formula & case & functional & remark & result \\
\hline
wurtzite GaN doped with 33.3% La on the cation sites & (0001)-oriented film at +2% biaxial strain, single Ga$_{32}$La$_{16}$N$_{48}$ special quasirandom structure, monodomain & LDA & not checked against measurements & stress-form piezoelectric constant (e31) -0.92 C m⁻²; stress-form piezoelectric constant (e15) -0.64 C m⁻²; thin-film piezoelectric stress constant e31,f (clamped) -1.67 C m⁻² \\
wurtzite AlN doped with 33.3% Sb on the cation sites & σ = 0, monodomain, single SQS configuration, Al$_{32}$Sb$_{16}$N$_{48}$ & r2SCAN+rVV10 & not checked against measurements; the gap is narrow, which makes responses unsure & stress-form piezoelectric constant (e31) 0.15 C m⁻²; stress-form piezoelectric constant (e15) -0.04 C m⁻²; thin-film piezoelectric stress constant e31,f (clamped) -0.12 C m⁻² \\
ZrO$_2$ in space group Pca2₁ (No. 29) & (001) thin film under -3% epitaxial strain, equal biaxial, single-domain, Cartesian 1 along the longest lattice vector, 3 along +P with fluorite as the zero of polarization & PBEsol & not checked against measurements & stress-form piezoelectric constant (e31) -0.58 C m⁻²; stress-form piezoelectric constant (e32) -2.05 C m⁻²; stress-form piezoelectric constant (e15) 0.01 C m⁻²; stress-form piezoelectric constant (e24) 0.96 C m⁻² \\
polar orthorhombic (Pca21) ZrO2 with Yb on 12.5% of the cation sites and compensating vacancies on 3.12% of the O sites & stress-free, one quasi-random Zr28Yb4O62 cell, single domain, axis 1 the long one and 3 along the polarization as counted from fluorite & HSE06 & not checked against measurements; the polar phase is strongly distorted & stress-form piezoelectric constant (e31) -0.22 C m⁻²; stress-form piezoelectric constant (e32) -1.13 C m⁻²; stress-form piezoelectric constant (e15) -0.06 C m⁻²; stress-form piezoelectric constant (e24) 0.93 C m⁻² \\
polar orthorhombic (Pca21) Hf0.5Zr0.5O2 with V on 6.25% of the cation sites and N on 3.12% of the anion sites & stress-free, one quasi-random Hf15Zr15V2O62N2 cell, single domain, axis 1 the long one and 3 along the polarization as counted from fluorite & r2SCAN+rVV10 & not checked against measurements & stress-form piezoelectric constant (e31) -2.55 C m⁻²; stress-form piezoelectric constant (e32) -2.01 C m⁻²; stress-form piezoelectric constant (e15) -0.45 C m⁻²; stress-form piezoelectric constant (e24) 0.64 C m⁻² \\
wurtzite AlN doped with 16.7% B on the cation sites & (0001)-oriented film at -3% biaxial strain, single Al$_{40}$B$_8$N$_{48}$ special quasirandom structure, monodomain & LDA & not checked against measurements; linear only in small strains & stress-form piezoelectric constant (e31) -0.78 C m⁻²; stress-form piezoelectric constant (e15) -0.54 C m⁻²; thin-film piezoelectric stress constant e31,f (clamped) -0.86 C m⁻² \\
polar orthorhombic (Pca21) Hf0.5Zr0.5O2 with Si on 6.25% of the cation sites and uncompensated vacancies on 3.12% of the O sites & stress-free, one quasi-random Hf15Zr15Si2O62 cell, single domain, axis 1 the long one and 3 along the polarization as counted from fluorite & PBEsol & not checked against measurements; the polar phase is strongly distorted & stress-form piezoelectric constant (e31) -1.22 C m⁻²; stress-form piezoelectric constant (e32) -1.12 C m⁻²; stress-form piezoelectric constant (e15) -0.14 C m⁻²; stress-form piezoelectric constant (e24) 0.81 C m⁻² \\
polar orthorhombic (Pca21) HfO$_2$ with In on 18.8% of the cation sites and compensating vacancies on 4.69% of the O sites & stress-free, one Hf$_{26}$In$_6$O$_{61}$ SQS, monodomain, 1 = long axis, 3 = polarization direction with fluorite as the nonpolar reference & LDA & not checked against measurements; the polar phase is strongly distorted & stress-form piezoelectric constant (e31) 1.05 C m⁻²; stress-form piezoelectric constant (e32) -0.04 C m⁻²; stress-form piezoelectric constant (e15) 0.30 C m⁻²; stress-form piezoelectric constant (e24) 0.94 C m⁻² \\
ZrO$_2$ (polar orthorhombic, Pca2_1) co-doped with Ga on 6.25% and Sc on 6.25% of cation sites, with charge-compensating vacancies on 3.12% of the O sublattice & stress-free, one Zr$_{28}$Ga$_2$Sc$_2$O$_{62}$ SQS, monodomain, 1 = long axis, 3 = polarization direction with fluorite as the nonpolar reference & r2SCAN & not checked against measurements; the polar phase is strongly distorted & stress-form piezoelectric constant (e31) 0.72 C m⁻²; stress-form piezoelectric constant (e32) -2.02 C m⁻²; stress-form piezoelectric constant (e15) -0.13 C m⁻²; stress-form piezoelectric constant (e24) 1.22 C m⁻² \\
polar orthorhombic (Pca21) ZrO$_2$ with Be on 3.12% of the cation sites and compensating vacancies on 1.56% of the O sites & (111) film, 0% biaxial strain, Zr$_{31}$BeO$_{63}$ SQS cell, single domain, axis 1 = long axis, axis 3 ∥ P (fluorite reference) & r2SCAN & not checked against measurements & stress-form piezoelectric constant (e31) -1.77 C m⁻²; stress-form piezoelectric constant (e32) -2.22 C m⁻²; stress-form piezoelectric constant (e15) -0.08 C m⁻²; stress-form piezoelectric constant (e24) 0.71 C m⁻² \\
wurtzite GaN doped with 16.7% B on the cation sites & (0001)-oriented film at -1% biaxial strain, single Ga$_{40}$B$_8$N$_{48}$ special quasirandom structure, monodomain & r2SCAN & not checked against measurements & stress-form piezoelectric constant (e31) -0.47 C m⁻²; stress-form piezoelectric constant (e15) -0.26 C m⁻²; thin-film piezoelectric stress constant e31,f (clamped) -0.46 C m⁻² \\
wurtzite ZnO doped with 25% Be on the cation sites & σ = 0, monodomain, single SQS configuration, Zn$_{36}$Be$_{12}$O$_{48}$ & r2SCAN+rVV10 & not checked against measurements & stress-form piezoelectric constant (e31) -0.60 C m⁻²; stress-form piezoelectric constant (e15) -0.44 C m⁻²; thin-film piezoelectric stress constant e31,f (clamped) -1.12 C m⁻² \\
polar orthorhombic (Pca21) Hf$_{0.5}$Zr$_{0.5}$O$_2$ with Sb on 12.5% of the cation sites and compensating vacancies on 3.12% of the O sites & stress-free, one Hf$_{14}$Zr$_{14}$Sb$_4$O$_{62}$ SQS, monodomain, 1 = long axis, 3 = polarization direction with fluorite as the nonpolar reference & r2SCAN & not checked against measurements & stress-form piezoelectric constant (e31) -2.53 C m⁻²; stress-form piezoelectric constant (e32) -2.61 C m⁻²; stress-form piezoelectric constant (e15) -0.94 C m⁻²; stress-form piezoelectric constant (e24) 0.73 C m⁻² \\
orthorhombic Pca2_1 Hf$_{0.5}$Zr$_{0.5}$O$_2$ doped with Ge on 6.25% of the cation sites, with uncompensated vacancies on 3.12% of the O sites & stress-free, one Hf$_{15}$Zr$_{15}$Ge$_2$O$_{62}$ SQS, monodomain, 1 = long axis, 3 = polarization direction with fluorite as the nonpolar reference & LDA & not checked against measurements & stress-form piezoelectric constant (e31) -2.06 C m⁻²; stress-form piezoelectric constant (e32) -2.12 C m⁻²; stress-form piezoelectric constant (e15) -0.62 C m⁻²; stress-form piezoelectric constant (e24) 0.60 C m⁻² \\
ZrO$_2$ (polar orthorhombic, Pca2_1) co-doped with Gd on 6.25% and Ge on 3.12% of cation sites, with charge-compensating vacancies on 1.56% of the O sublattice & stress-free, one Zr$_{29}$Gd$_2$GeO$_{63}$ SQS, monodomain, 1 = long axis, 3 = polarization direction with fluorite as the nonpolar reference & LDA & not checked against measurements & stress-form piezoelectric constant (e31) -0.73 C m⁻²; stress-form piezoelectric constant (e32) -1.54 C m⁻²; stress-form piezoelectric constant (e15) 0.05 C m⁻²; stress-form piezoelectric constant (e24) 0.70 C m⁻² \\
ZrO$_2$:Si (Pca2₁, Si on 6.25% of cation sites) & (001) film, -2% biaxial strain, Zr$_{30}$Si$_2$O$_{64}$ SQS cell, single domain, axis 1 = long axis, axis 3 ∥ P (fluorite reference) & r2SCAN+rVV10 & not checked against measurements & stress-form piezoelectric constant (e31) -0.92 C m⁻²; stress-form piezoelectric constant (e32) -1.92 C m⁻²; stress-form piezoelectric constant (e15) -0.11 C m⁻²; stress-form piezoelectric constant (e24) 1.03 C m⁻² \\
ZrO$_2$ (polar orthorhombic, Pca2_1) co-doped with Gd on 6.25% and Ga on 6.25% of cation sites, with charge-compensating vacancies on 3.12% of the O sublattice & stress-free, one Zr$_{28}$Gd$_2$Ga$_2$O$_{62}$ SQS, monodomain, 1 = long axis, 3 = polarization direction with fluorite as the nonpolar reference & HSE06 & not checked against measurements & stress-form piezoelectric constant (e31) 1.39 C m⁻²; stress-form piezoelectric constant (e32) -3.31 C m⁻²; stress-form piezoelectric constant (e15) -0.09 C m⁻²; stress-form piezoelectric constant (e24) 0.81 C m⁻² \\
polar orthorhombic (Pca21) HfO2 with Sr on 3.12% of the cation sites and compensating vacancies on 1.56% of the O sites & (001) film at -3% biaxial strain, one quasi-random Hf31SrO63 cell, single domain, axis 1 the long one and 3 along the polarization as counted from fluorite & r2SCAN+rVV10 & not checked against measurements & stress-form piezoelectric constant (e31) -0.64 C m⁻²; stress-form piezoelectric constant (e32) -1.74 C m⁻²; stress-form piezoelectric constant (e15) 0.02 C m⁻²; stress-form piezoelectric constant (e24) 0.73 C m⁻² \\
Hf$_{0.5}$Zr$_{0.5}$O$_2$:Ce (Pca2₁, Ce on 25% of cation sites) & stress-free, one Hf$_{12}$Zr$_{12}$Ce$_8$O$_{64}$ SQS, monodomain, 1 = long axis, 3 = polarization direction with fluorite as the nonpolar reference & r2SCAN & not checked against measurements & stress-form piezoelectric constant (e31) -1.10 C m⁻²; stress-form piezoelectric constant (e32) -1.20 C m⁻²; stress-form piezoelectric constant (e15) -0.13 C m⁻²; stress-form piezoelectric constant (e24) 0.69 C m⁻² \\
wurtzite ZnO doped with 50% Be on the cation sites & σ = 0, monodomain, single SQS configuration, Zn$_{24}$Be$_{24}$O$_{48}$ & r2SCAN+rVV10 & not checked against measurements & stress-form piezoelectric constant (e31) -0.49 C m⁻²; stress-form piezoelectric constant (e15) -0.31 C m⁻²; thin-film piezoelectric stress constant e31,f (clamped) -0.79 C m⁻² \\
wz-AlN:Li,Ta with 16.7% Li and 16.7% Ta as percentages of all cation sites & σ = 0, monodomain, single SQS configuration, Al$_{32}$Li$_8$Ta$_8$N$_{48}$ & LDA & not checked against measurements & stress-form piezoelectric constant (e31) -1.01 C m⁻²; stress-form piezoelectric constant (e15) -0.12 C m⁻²; thin-film piezoelectric stress constant e31,f (clamped) -5.66 C m⁻² \\
wurtzite AlN with Sc on 41.7% of the cation sites & (0001) film at -1% biaxial strain, one quasi-random Al28Sc20N48 cell, single domain & LDA & not checked against measurements & stress-form piezoelectric constant (e31) -0.86 C m⁻²; stress-form piezoelectric constant (e15) -0.27 C m⁻²; thin-film piezoelectric stress constant e31,f (clamped) -3.52 C m⁻² \\
polar orthorhombic (Pca21) ZrO2 with Sc on 6.25% of the cation sites and compensating vacancies on 1.56% of the O sites & (001) film at -2% biaxial strain, one quasi-random Zr30Sc2O63 cell, single domain, axis 1 the long one and 3 along the polarization as counted from fluorite & PBEsol & not checked against measurements & stress-form piezoelectric constant (e31) -0.47 C m⁻²; stress-form piezoelectric constant (e32) -1.76 C m⁻²; stress-form piezoelectric constant (e15) -0.01 C m⁻²; stress-form piezoelectric constant (e24) 0.90 C m⁻² \\
polar orthorhombic (Pca21) Hf$_{0.5}$Zr$_{0.5}$O$_2$ with Sc on 12.5% of the cation sites and compensating vacancies on 3.12% of the O sites & (001) film, 0% biaxial strain, Hf$_{14}$Zr$_{14}$Sc$_4$O$_{62}$ SQS cell, single domain, axis 1 = long axis, axis 3 ∥ P (fluorite reference) & r2SCAN & not checked against measurements & stress-form piezoelectric constant (e31) -0.24 C m⁻²; stress-form piezoelectric constant (e32) -1.37 C m⁻²; stress-form piezoelectric constant (e15) 0.00 C m⁻²; stress-form piezoelectric constant (e24) 0.73 C m⁻² \\
HfO$_2$:Ce (Pca2₁, Ce on 6.25% of cation sites) & (001) film, -3% biaxial strain, Hf$_{30}$Ce$_2$O$_{64}$ SQS cell, single domain, axis 1 = long axis, axis 3 ∥ P (fluorite reference) & PBEsol & not checked against measurements & stress-form piezoelectric constant (e31) -0.62 C m⁻²; stress-form piezoelectric constant (e32) -1.50 C m⁻²; stress-form piezoelectric constant (e15) 0.09 C m⁻²; stress-form piezoelectric constant (e24) 0.90 C m⁻² \\
Hf$_{0.5}$Zr$_{0.5}$O$_2$ (polar orthorhombic, Pca2_1) co-doped with Gd on 6.25% and Sc on 6.25% of cation sites, with charge-compensating vacancies on 3.12% of the O sublattice & stress-free, one Hf$_{14}$Zr$_{14}$Gd$_2$Sc$_2$O$_{62}$ SQS, monodomain, 1 = long axis, 3 = polarization direction with fluorite as the nonpolar reference & r2SCAN & not checked against measurements; the polar phase is strongly distorted & stress-form piezoelectric constant (e31) 0.38 C m⁻²; stress-form piezoelectric constant (e32) -0.53 C m⁻²; stress-form piezoelectric constant (e15) 0.24 C m⁻²; stress-form piezoelectric constant (e24) 0.92 C m⁻² \\
ZrO$_2$:La (Pca2₁, La on 12.5% of cation sites, 3.12% of O sites vacant for charge balance), dopants filling adjacent (010) cation planes in turn & zero external stress, Zr$_{28}$La$_4$O$_{62}$ periodic cell, one domain, index 1 for the long axis and 3 for the polar axis, pointing along P relative to fluorite & LDA & not checked against measurements; linear only in small strains & stress-form piezoelectric constant (e31) 1.28 C m⁻²; stress-form piezoelectric constant (e32) -1.40 C m⁻²; stress-form piezoelectric constant (e15) -0.26 C m⁻²; stress-form piezoelectric constant (e24) 0.64 C m⁻² \\
wz-Al$_{0.75}$Sc$_{0.25}$N with Zr and compensating vacancies on 6.25% and 2.08% of the cation lattice sites, respectively & (0001)-oriented film at +2% biaxial strain, single Al$_{32}$Sc$_{12}$Zr$_3$N$_{48}$ special quasirandom structure, monodomain & r2SCAN & not checked against measurements & stress-form piezoelectric constant (e31) -0.57 C m⁻²; stress-form piezoelectric constant (e15) -0.08 C m⁻²; thin-film piezoelectric stress constant e31,f (clamped) -2.70 C m⁻² \\
polar orthorhombic (Pca21) Hf$_{0.5}$Zr$_{0.5}$O$_2$ with Ga on 6.25% of the cation sites and compensating vacancies on 1.56% of the O sites & (001) film, -3% biaxial strain, Hf$_{15}$Zr$_{15}$Ga$_2$O$_{63}$ SQS cell, single domain, axis 1 = long axis, axis 3 ∥ P (fluorite reference) & LDA & not checked against measurements & stress-form piezoelectric constant (e31) 0.16 C m⁻²; stress-form piezoelectric constant (e32) -1.63 C m⁻²; stress-form piezoelectric constant (e15) 0.18 C m⁻²; stress-form piezoelectric constant (e24) 1.10 C m⁻² \\
ZrO$_2$ (polar orthorhombic, Pca2_1) co-doped with La on 12.5% and Si on 6.25% of cation sites, with charge-compensating vacancies on 3.12% of the O sublattice & stress-free, one Zr$_{26}$La$_4$Si$_2$O$_{62}$ SQS, monodomain, 1 = long axis, 3 = polarization direction with fluorite as the nonpolar reference & r2SCAN+rVV10 & not checked against measurements; the polar phase is strongly distorted & stress-form piezoelectric constant (e31) -1.87 C m⁻²; stress-form piezoelectric constant (e32) -0.91 C m⁻²; stress-form piezoelectric constant (e15) -0.07 C m⁻²; stress-form piezoelectric constant (e24) 0.44 C m⁻² \\
polar orthorhombic (Pca21) HfO$_2$ with Ca on 3.12% of the cation sites and compensating vacancies on 1.56% of the O sites & (111) film, +3% biaxial strain, Hf$_{31}$CaO$_{63}$ SQS cell, single domain, axis 1 = long axis, axis 3 ∥ P (fluorite reference) & r2SCAN & not checked against measurements & stress-form piezoelectric constant (e31) -4.55 C m⁻²; stress-form piezoelectric constant (e32) -2.55 C m⁻²; stress-form piezoelectric constant (e15) -0.68 C m⁻²; stress-form piezoelectric constant (e24) 0.53 C m⁻² \\
polar orthorhombic (Pca21) Hf$_{0.5}$Zr$_{0.5}$O$_2$ with Ba on 6.25% of the cation sites and compensating vacancies on 3.12% of the O sites & (001) film, -2% biaxial strain, Hf$_{15}$Zr$_{15}$Ba$_2$O$_{62}$ SQS cell, single domain, axis 1 = long axis, axis 3 ∥ P (fluorite reference) & r2SCAN+rVV10 & not checked against measurements & stress-form piezoelectric constant (e31) -0.88 C m⁻²; stress-form piezoelectric constant (e32) -2.02 C m⁻²; stress-form piezoelectric constant (e15) -0.09 C m⁻²; stress-form piezoelectric constant (e24) 0.59 C m⁻² \\